DFT results

MgZrRh (space group #129) / r2SCAN+SOC / ΔH_f -0.6 eV/atom
Ga5As4Sb (space group #119) / HSE06 / ΔH_f -0.4 eV/atom
Ba2SrCaO8 (space group #71) / WC / ΔH_f -2.1 eV/atom
PtFe2Ni (space group #166) / MACE-MPA-0 (machine-learned potential) / ΔH_f 0.0 eV/atom
Sr2ScSbO6 (space group #12) / r²SCAN / ΔH_f -3.0 eV/atom
CSi5 (space group #12) / MACE-MPA-0 (machine-learned potential) (remark: doubtful: it relaxed to a cell whose proportions differ from the given one's by over 8%) / ΔH_f 0.2 eV/atom
ZnC4H4SeS3 (space group P1) / r²SCAN / ΔH_f -0.1 eV/atom
Ir2CoNiGe8 (space group #139) / HSE06 / ΔH_f -0.2 eV/atom